We ran PET-MAD-S 1.6 (machine-learned potential) on ZrNbC2 in P4/mmm and found that its ΔH_f is -0.9 eV per atom.